C10H8BrNO2 (P-1) | r2SCAN+rVV10 | bulk elastic modulus: 14 GPa